| formula | case | theory | remark | result |
|---|---|---|---|---|
| rock salt AlN with Mg on 4.17% of the cation sites and Ti on 4.17% of the cation sites | stress-free, one quasi-random Al44Mg2Ti2N48 cell | r2SCAN+rVV10 | - | average Bader charge of Al 2.54 e; average Bader charge of Ti 2.12 e; average Bader charge of Mg 1.71 e; average Bader charge of N -2.49 e |
| antipolar orthorhombic (Pbca) HfO2 with Al on 12.5% of the cation sites and compensating vacancies on 3.12% of the O sites, with the dopants filling adjacent cation planes in turn, normal to the polar phase's c axis | stress-free, Hf28Al4O62 cell | r2SCAN+rVV10 | - | average Bader charge of Al 2.59 e; average Bader charge of Hf 2.72 e; average Bader charge of O -1.40 e |
| antipolar orthorhombic (Pbca) Hf0.5Zr0.5O2 with Al on 6.25% of the cation sites and compensating vacancies on 1.56% of the O sites | clamped to the polar phase's (001) plane at +3% biaxial strain, in its own lowest orientation, one quasi-random Hf15Zr15Al2O63 cell | r2SCAN+rVV10 | - | average Bader charge of Al 2.58 e; average Bader charge of Hf 2.73 e; average Bader charge of Zr 2.68 e; average Bader charge of O -1.37 e |
| Ga-substituted AlN in the rocksalt structure (Ga cation-site fraction 8.33%) | stress-free, one quasi-random Al44Ga4N48 cell | r2SCAN+rVV10 | - | average Bader charge of Al 2.54 e; average Bader charge of Ga 1.80 e; average Bader charge of N -2.48 e |
| titanium-doped wurtzite Al0.75Sc0.25N (18.8% of the cation sites) with 6.25% compensating cation vacancies | stress-free, one quasi-random Al24Sc12Ti9N48 cell | r2SCAN+rVV10 | - | average Bader charge of Al 2.50 e; average Bader charge of Ti 2.05 e; average Bader charge of Sc 1.90 e; average Bader charge of N -2.11 e |
| Al-doped m-ZrO2 (P21/c), 6.25 cat% Al, with 1.56% compensating O vacancies | clamped to the polar phase's (001) plane at -2% biaxial strain, in its own lowest orientation, one quasi-random Zr30Al2O63 cell | r2SCAN+rVV10 | - | average Bader charge of Al 2.59 e; average Bader charge of Zr 2.67 e; average Bader charge of O -1.35 e |
| zinc blende Al0.75Sc0.25N with Be on 4.17% of the cation sites and O on 4.17% of the anion sites | stress-free, one quasi-random Al34Sc12Be2N46O2 cell | r2SCAN+rVV10 | - | average Bader charge of Al 2.49 e; average Bader charge of Sc 1.87 e; average Bader charge of Be 1.73 e; average Bader charge of N -2.33 e; average Bader charge of O -1.60 e |
| Al0.67Sc0.33N, layered hexagonal, buckling suppressed by constraint, B dopant on 16.7% of cation sites | clamped to the wurtzite phase's (0001) plane at +2% biaxial strain, one quasi-random Al24Sc16B8N48 cell | r2SCAN+rVV10 | - | average Bader charge of Al 2.50 e; average Bader charge of Sc 1.88 e; average Bader charge of B 2.23 e; average Bader charge of N -2.25 e |
| h-BN-like Al0.75Sc0.25N with 18.8% Hf and 6.25% compensating vacancies on the cation sublattice, constrained to be planar | stress-free, one quasi-random Al24Sc12Hf9N48 cell | r2SCAN+rVV10 | - | average Bader charge of Al 2.51 e; average Bader charge of Hf 2.35 e; average Bader charge of Sc 1.89 e; average Bader charge of N -2.17 e |
| wurtzite Al0.75Sc0.25N with Y on 2.08% of the cation sites | stress-free, one quasi-random Al35Sc12YN48 cell | r2SCAN+rVV10 | - | average Bader charge of Al 2.49 e; average Bader charge of Sc 1.88 e; average Bader charge of Y 1.95 e; average Bader charge of N -2.33 e |
| Hf0.5Zr0.5O2:Al,Y (P21/c monoclinic), Al on 6.25% and Y on 6.25% of cation sites, compensating vacancies on 3.12% of O sites | stress-free, one quasi-random Hf14Zr14Al2Y2O62 cell | r2SCAN+rVV10 | - | average Bader charge of Al 2.59 e; average Bader charge of Hf 2.71 e; average Bader charge of Zr 2.67 e; average Bader charge of Y 2.24 e; average Bader charge of O -1.37 e |
| HfO2:Al,Ti (P21/c monoclinic), Al on 6.25% and Ti on 3.12% of cation sites, compensating vacancies on 1.56% of O sites | stress-free, one quasi-random Hf29Al2TiO63 cell | r2SCAN+rVV10 | - | average Bader charge of Al 2.59 e; average Bader charge of Hf 2.72 e; average Bader charge of Ti 2.35 e; average Bader charge of O -1.37 e |
| lanthanum-doped wurtzite AlN (33.3% of cation sites) | (0001) film at +1% biaxial strain, one quasi-random Al32La16N48 cell | r2SCAN+rVV10 | - | average Bader charge of Al 2.47 e; average Bader charge of La 1.80 e; average Bader charge of N -2.24 e |
| wurtzite Al0.75Sc0.25N with Gd on 2.08% of the cation sites | stress-free, one quasi-random Al35Sc12GdN48 cell | r2SCAN+rVV10 | - | average Bader charge of Al 2.49 e; average Bader charge of Sc 1.88 e; average Bader charge of Gd 1.84 e; average Bader charge of N -2.33 e |
| zinc blende AlN with Gd on 25% of the cation sites | stress-free, one quasi-random Al36Gd12N48 cell | r2SCAN+rVV10 | - | average Bader charge of Al 2.48 e; average Bader charge of Gd 1.83 e; average Bader charge of N -2.32 e |
| rock salt Al0.67Sc0.33N with In on 4.17% of the cation sites | stress-free, one quasi-random Al30Sc16In2N48 cell | r2SCAN+rVV10 | - | average Bader charge of Al 2.52 e; average Bader charge of Sc 1.90 e; average Bader charge of In 1.69 e; average Bader charge of N -2.28 e |
| wurtzite AlN with 8.33% Zn and 8.33% Ti on the cation sublattice | stress-free, one quasi-random Al40Zn4Ti4N48 cell | r2SCAN+rVV10 | - | average Bader charge of Al 2.50 e; average Bader charge of Zn 1.10 e; average Bader charge of Ti 2.05 e; average Bader charge of N -2.35 e |
| Al-doped tetragonal (P42/nmc) HfO2 with Al on 6.25% of cation sites and compensating vacancies on 1.56% of O sites | clamped to the polar phase's (111) plane at -3% biaxial strain, in its own lowest orientation, one quasi-random Hf30Al2O63 cell | r2SCAN+rVV10 | the tetragonal cell is distorted, and is tetragonal only on average | average Bader charge of Al 2.58 e; average Bader charge of Hf 2.72 e; average Bader charge of O -1.38 e |
| cubic zinc-blende AlN with 6.25% of the cations substituted by Zn and 2.08% by Mo | stress-free, one quasi-random Al44Zn3MoN48 cell | r2SCAN+rVV10 | - | average Bader charge of Al 2.49 e; average Bader charge of Zn 1.07 e; average Bader charge of Mo 2.26 e; average Bader charge of N -2.40 e |
| yttrium-doped wurtzite AlN (8.33% of cation sites) | (0001) film at -1% biaxial strain, one quasi-random Al44Y4N48 cell | r2SCAN+rVV10 | - | average Bader charge of Al 2.50 e; average Bader charge of Y 1.97 e; average Bader charge of N -2.45 e |
| Al:ZrO2 in the antipolar Pbca phase, 18.8 cation% Al, with compensating V_O on 4.69% of O sites | stress-free, one quasi-random Zr26Al6O61 cell | r2SCAN+rVV10 | - | average Bader charge of Al 2.59 e; average Bader charge of Zr 2.68 e; average Bader charge of O -1.40 e |
| zirconium-doped wurtzite Al0.75Sc0.25N (6.25% of the cation sites) with 2.08% compensating cation vacancies | (0001) film at +3% biaxial strain, one quasi-random Al32Sc12Zr3N48 cell | r2SCAN+rVV10 | - | average Bader charge of Al 2.49 e; average Bader charge of Sc 1.90 e; average Bader charge of Zr 2.33 e; average Bader charge of N -2.28 e |
| layered hexagonal (held flat) Al0.67Sc0.33N with La on 12.5% of the cation sites | stress-free, one quasi-random Al26Sc16La6N48 cell | r2SCAN+rVV10 | - | average Bader charge of Al 2.49 e; average Bader charge of Sc 1.88 e; average Bader charge of La 1.78 e; average Bader charge of N -2.20 e |
| zinc blende Al0.67Sc0.33N doped with 4.17% Y on the cation sites | stress-free, one quasi-random Al30Sc16Y2N48 cell | r2SCAN+rVV10 | - | average Bader charge of Al 2.48 e; average Bader charge of Sc 1.86 e; average Bader charge of Y 1.95 e; average Bader charge of N -2.25 e |